Calculated properties

- the reaction Ni(Me-amd)2* → Ni(Me-amd)* + Me-amd* on Ni/Si-terminated NiSi(111) precovered with 1.3 Me-amd per nm², 1.54 nm² cell, Me-amd: N,N'-dimethylacetamidinate: optB88-vdW//rev-vdW-DF2 (remark: the same calculation in rev-vdW-DF2 missed its lab check on clean surfaces' barriers; the surface itself rearranges) transition-state energy relative to the adsorbed reactant 0.55 eV, energy of the activated complex relative to the reactant in the gas phase -3.87 eV, ΔE_TS relative to the clean surface (gas-phase reference for both) 0.88 eV
- dissociation of SiOC(CH3)(CHC(CH3)(O))* into acac* and Si* on Rh(100), acac: acetylacetonate: r2SCAN+rVV10//rev-vdW-DF2 (remark: the same calculation in rev-vdW-DF2 missed its lab check; the barrier may be too low, as DFT didn't follow the whole path) transition-state energy relative to the adsorbed reactant 0.57 eV
- cyclo[C(CH3)CCCHCH(O)]* → cyclo[C(CH2)CCCHCH(O)]* + H* on Ir(100): r2SCAN+rVV10//rev-vdW-DF2 (remark: the same calculation in rev-vdW-DF2 missed its lab check) transition-state energy relative to the adsorbed reactant 0.72 eV
- Ru(acac)2(CO)2* → Ru(acac)(CO)2* + acac* on Ru(10-15) with 5.9 NH nm⁻² preadsorbed, 1.69 nm² cell, acac: acetylacetonate: optB88-vdW//rev-vdW-DF2 (remark: the same calculation in rev-vdW-DF2 missed its lab check on clean surfaces' barriers; the layer rearranges into a higher form than its reference, and a lower one may exist; the search may have missed a lower arrangement of the layer; DFT didn't follow the whole path) transition-state energy relative to the adsorbed reactant 1.57 eV, energy of the activated complex relative to the reactant in the gas phase -0.81 eV
- the reaction WF6* → WF5* + F* on Si-terminated tetragonal WSi2(112) precovered with 14.5 Si per nm², 1.24 nm² cell: optB88-vdW//rev-vdW-DF2 (remark: the same calculation in rev-vdW-DF2 missed its lab check on clean surfaces' barriers; an adsorbed state may be short-lived; the search may have missed a lower arrangement of the layer; the saddle is mainly another motion than the bond's breaking) transition-state energy relative to the adsorbed reactant 0.09 eV
- reaction CH3NC(CH2)NCH2* → CH3NC(CH2)N* + CH2* on Al/Cu-terminated θ-CuAl2(101): RPBE//rev-vdW-DF2 transition-state energy relative to the adsorbed reactant 1.24 eV
- the reaction (CH3)3CNH2* → (CH3)3CNH* + H* on Mo(110) precovered with 2.9 (CH3)3CN per nm², 1.75 nm² cell: rev-vdW-DF2 (remark: this method missed its lab check on clean surfaces' barriers) transition-state energy relative to the adsorbed reactant 0.85 eV, energy of the activated complex relative to the reactant in the gas phase 0.44 eV
- SiH3CH3* → SiH2CH3* + H* over Si-terminated CoSi2(111) in the presence of 3.4 acetylacetonate (acac) per nm², 1.49 nm² cell, acac: acetylacetonate: rev-vdW-DF2 (remark: this method missed its lab check on clean surfaces' barriers; the surface itself rearranges; the layer has a lower arrangement that the search missed) transition-state energy relative to the adsorbed reactant 0.96 eV
- the reaction Ru(acac)2(CO)2* → Ru(acac)(CO)2* + acac* on Al-terminated RuAl(100), acac: acetylacetonate: r2SCAN+rVV10//rev-vdW-DF2 (remark: the same calculation in rev-vdW-DF2 missed its lab check; the barrier may be far too high, as the path may not begin at the reactant's lowest pose) transition-state energy relative to the adsorbed reactant 1.08 eV
- AlBrI2* → AlI2* + Br* over the clean Al-terminated D023-ZrAl3(110) surface: optB88-vdW//rev-vdW-DF2 (remark: the same calculation in rev-vdW-DF2 missed its lab check) transition-state energy relative to the adsorbed reactant 0.02 eV, energy of the activated complex relative to the reactant in the gas phase -2.50 eV
- CH2CN* → CHCN* + H* on the Al-terminated NiAl(100) surface: r2SCAN+rVV10//rev-vdW-DF2 (remark: the same calculation in rev-vdW-DF2 missed its lab check) transition-state energy relative to the adsorbed reactant 1.71 eV
- elementary step cyclo[CH2CH2CH2CH2CH]* → cyclo[CH2CH2CH2CHCH]* + H* on tetragonal MoSi2(110) with mixed Mo/Si termination: optB88-vdW//rev-vdW-DF2 (remark: the same calculation in rev-vdW-DF2 missed its lab check; only an estimate, as no saddle converged) transition-state energy relative to the adsorbed reactant 0.61 eV